First-principles data

We ran LAK on r²SCAN geometries on an O atom (bonded to 4 In; 2.79 Å from the defect) at interstitial H (charge -1; as H on metal; nearest metals In at 2.0 Å, In at 2.1 Å, In at 2.4 Å, In at 2.8 Å and In at 3.3 Å) in In2O3 in the amorphous phase (remark: such values missed their lab check; a learned potential made the glass; usually not the lowest form at this charge) and found that its ¹⁷O NMR quadrupolar coupling parameter C_Q is 1.30 MHz. When the reaction Ir(acac)(CO)2* + O* → Ir(CH3C(O)CC(CH3)O)(CO)2* + OH* on Ir(211) precovered with 7.7 O per nm² (1.82 nm² cell, acac: acetylacetonate) is calculated with rev-vdW-DF2, the C-H bond length in the transition state (breaking bond) is 1.37 Å, the H-O separation at the saddle point for the nascent bond is 1.24 Å, the modulus of the imaginary harmonic frequency of the transition structure on a rigid slab is 1268 cm-1 and the net Bader charge of the adsorbate at the transition state is -0.66 e. When an O vacancy near the interface of amorphous Al2O3 on β-Ga2O3(-201) (3.7 Å into the amorphous Al2O3 from interface 1, at a site bonded to 3 Al) is calculated with TASK (remark: one site in one model; a lower structure may be missing; the same calculation in HSE06 missed its lab check), the effective electron correlation energy, U_eff, of the defect in charge state +1 is -0.13 eV. We ran ωB97M-V/C-PCM//B3LYP-D4 on Ge–H bond oxidation in Ge(GeH3)(OH)2-H (germanium cluster model) by aqueous H2O2 (1 M etchant, +3 explicit H2O, multi-step oxidation) (remark: this method missed its lab check) and found that its Gibbs free energy of association of the separated reactants into the reactant complex at 25 °C is 14.8 kJ/mol, its G_rel of the intermediate (adduct, 25 °C, separated reactants as reference) is 86.9 kJ/mol, its ΔG(isolated reactants → TS2) at 25 °C (H-O forms while Ge-H and O-O break in TS2) is 142.1 kJ/mol and its ΔG(separated reactants → product complex) at 25 °C is -364.9 kJ/mol. We ran r²SCAN on O diffusion along the (21-31) twin boundary in hcp Ru (remark: this method missed its lab check) and found that its oxygen interstitial migration energy in the [-12-1-3] direction is 0.60 eV and its migration barrier of the interstitial O (in the plane, perpendicular to [-12-1-3]) is 1.71 eV. When NH3-induced scission of the Si–O linkage of Si(OH)3-OH in the aqueous phase (3 additional explicit H₂O, etchant at 1 mol L⁻¹, associative reaction path) is calculated with ωB97M-V/SMD//B3LYP-D4 (remark: this method missed its lab check), the gas-phase electronic term ΔE‡_gas of the Gibbs energy of activation at 25 °C is 7.5 kJ/mol. When Hf on Al's site next to a vacancy of N in wurtzite AlN in P63mc (charge 0, spin 1, about Cs symmetry, nucleus: Hf with 4 N at 2.07 to 2.90 Å, part of the defect and with the most spin) is calculated with PBEsol on HSE06 geometries (remark: hardly checked against measurements for such a metal; the orbital term is left out, and may be large; the isotropic part lacks core polarization), the ¹⁷⁷Hf Fermi contact hyperfine interaction is 14.8 MHz and the ¹⁷⁷Hf dipolar HFC A_dip (A∥ = A_iso + 2A_dip) is 7.29 MHz. When manganese at the gallium position paired with the lithium interstitial in gallium mononitride (charge +1, spin 2, about C1 symmetry, nucleus: Ga with 4 N at 1.94 to 1.96 Å, 3.14 Å from the atom with the most spin) is calculated with DD-PBE0 on HSE06 geometries, the nuclear quadrupole coupling constant (NQCC) of gallium-69 is 7.03 MHz and the integrated spin magnetization in the atom's Voronoi volume is 0.009 electrons. When an P atom on the Si site of a Si dangling bond backed by three N, near the interface of Si3N4 on the polar faces of GaN (5.1 Å from the N-face GaN (000-1) interface (interface 2) into the amorphous Si3N4) is calculated with TASK (remark: one site in one model; a metastable level in HSE06; the glass itself may hold the carrier; the same calculation in HSE06 missed its lab check), the thermodynamic charge-state transition energy (+1/0) from the valence band top of GaN is 0.61 eV. We ran r²SCAN+rVV10 on Ag_n (n = 6) on O-precovered Mo(110) (½ ML O in threefold hollows, 2×1 periodicity) (most stable flat-lying geometry) (remark: the flat form isn't level) and found that its shortest Ag-Ag distance in the cluster is 2.73 Å, its nearest-neighbour distance to surface O is 2.41 Å, its overall charge state of the cluster from Bader charge analysis is -0.07 e, its total Hirshfeld spin moment of the cluster is 0.0 Bohr magnetons and its adhesion energy relative to the free cluster frozen in its supported geometry (positive = bound) is 7.79 eV. When gaseous InCpMe2 (name: (cyclopentadienyl)dimethylindium) is calculated with G0W0@ωB97X-D3(BJ)//ωB97X-D3(BJ), the vertical ionization energy from occupied level 1 (counted from the HOMO, degenerate levels as one) is 8.1 eV. When an ordered monolayer of the sulfonic acid C4H10O3S (R-SO3H → RSO3* + ½ H2, R = butyl) on bare Cu(100) (5.26 molecules per nm², 2 per cell) is calculated with BEEF-vdW on rev-vdW-DF2 geometries (remark: this kind of calculation missed its lab check; such changes were mostly too negative), the ΔΦ is -0.39 eV. When an ordered monolayer of the alkyne C10H18 (R-C≡CH → RCC* + ½ H2, R = octyl) on bare Ni(111) (5.5 molecules per nm², 2 per cell) is calculated with r²SCAN+rVV10 on rev-vdW-DF2 geometries (remark: not checked against measurements; uncertain by about 0.2 μB), the change in spin moment of the ferromagnetic slab upon adsorption is -1.1 μB per molecule. When the reaction Hf(acac)3* + Hacac(g) → Hf(acac)4* + H* (on O) at a top Hf atom (originally bonded to 6 O) on uncovered monoclinic HfO2 (-111) (cell area 1.31 nm²) is calculated with r²SCAN+rVV10 (remark: not checked against measurements; a state may be metastable; crowded by its periodic images), the ΔE_uptake of the ligand is -1.18 eV. When manganese at the hafnium position in hafnium(IV) silicate in I4_1/amd, No. 141 (net spin moment: 4 μB for charge +1, 3 μB for charge 0) is calculated with HSE (remark: the spin is unsure; such energies were too low in their lab check), the vertical transition energy for radiative electron capture, initial charge state +1 is 5.47 eV and the vertical optical ionization energy, hole to the valence band, initial charge state +1 is 1.77 eV. When an intermediate in the oxidative addition reaction RuCl2(CO)2 + CH4 → RuH(CH3)Cl2(CO)2 in the gas phase (singlet state, after bond formation but before bond cleavage) is calculated with ωB97M-V//ωB97X-D3(BJ) (remark: not checked against measurements), the H(298 K) − ΣH(free reactants, 298 K) is -25.8 kJ/mol.